First-principles data

Nb2CoAl3 (#166) by MACE-MPA-0 (machine-learned potential) -> bulk modulus B 156 GPa
Sc4RuCu2Zn (#166) by PBEsol -> bulk modulus B 105 GPa
MoPd9Au2 (#139) by MACE-MPA-0 (machine-learned potential) -> bulk modulus B 164 GPa
Zn3PbTe4 (#221) by MACE-MPA-0 (machine-learned potential) -> bulk modulus B 44 GPa
Ga3Al2N4Sb (Cm) by PET-OMat-S (machine-learned potential) -> bulk modulus B 123 GPa
Ag2SnTiTe4 (#42) by PET-OMat-S (machine-learned potential) -> bulk modulus B 29 GPa
CaIn2Sb (#123), at the lattice parameters of CaIn2Bi by PET-MAD-S 1.6 (machine-learned potential) -> bulk modulus B 34 GPa
La2CoAuC (#123) by HSE06 -> bulk modulus B 101 GPa
AlTeF (#2) by rev-vdW-DF2 -> bulk modulus B 22 GPa
Mo4Rh8Co3Ru (Cm) by MACE-MPA-0 (machine-learned potential) -> bulk modulus B 283 GPa
TiFeN (#129) by SevenNet-l3i5 (machine-learned potential) -> bulk modulus B 189 GPa
MgWMn2B4 (Pmmm), on the lattice of MgCrMn2B4 by r2SCAN -> bulk modulus B 271 GPa
K2GaH5 (P4/mmm) by LDA -> bulk modulus B 25 GPa
Ti4PbSiN2 (P-6m2) by HSE06 -> bulk modulus B 171 GPa
ZnAlSbSe (#160) by PBEsol -> bulk modulus B 55 GPa
YUBi2 (#123) by PET-OMat-S (machine-learned potential) -> bulk modulus B 55 GPa
KBaAs (#216) by HSE06 -> bulk modulus B 24 GPa
Pb4ZnSeTe4 (#139) by PBEsol -> bulk modulus B 40 GPa
Eu2In6Cd (#164) by r2SCAN -> bulk modulus B 46 GPa
TaPtCoZn (#216) by PET-OMat-S (machine-learned potential) (remark: not the ground state) -> bulk modulus B 199 GPa
InBi2S4 (#55) by MACE-MPA-0 (machine-learned potential) (remark: doubtful: it relaxed to a cell whose proportions differ from the given one's by over 8%) -> bulk modulus B 11 GPa
CsSiH (#11) by PET-MAD-S 1.6 (machine-learned potential) -> bulk modulus B 17 GPa
CrOs3 (#59) by HSE06 -> bulk modulus B 413 GPa
Zn2In2GaGe (#2), P-1 configuration, 67% heteroatomic pairs by PBEsol -> bulk modulus B 60 GPa
Nb2VW3 (#123) by MACE-MPA-0 (machine-learned potential) -> bulk modulus B 272 GPa
Mn2FeNi3 (P4/mmm) by MEAM (force field) -> bulk modulus B 166 GPa
ZnNiN (#123) by PBEsol -> bulk modulus B 168 GPa
KTlIn2Cl4 (#10) by r2SCAN -> bulk modulus B 21 GPa
HfFeRhIn (#216), at the lattice parameters of HfFeRhAl by MACE-MPA-0 (machine-learned potential) -> bulk modulus B 291 GPa
Ca2MgO3 (Immm) by MACE-MPA-0 (machine-learned potential) -> bulk modulus B 111 GPa
Sc3As2Se (#164) by PBEsol -> bulk modulus B 90 GPa
HfTiN (P4/nmm) by PET-OMat-S (machine-learned potential) -> bulk modulus B 172 GPa